Compound	Space group	Functional	Density of states effective mass for electrons [m_e]	Effective density of states in the conduction band at 300 K [per cm³]	E(next same-spin CB) − E(lowest CB) [eV]	Hole density-of-states effective mass [m_e]	Effective density of states in the valence band at 300 K [per cm³]	Energy separation to the next valence band of the same spin [eV]
PaIBr3	C2/m	r2SCAN+rVV10	15	1.5e+21	0.06	32	4.4e+21	1.45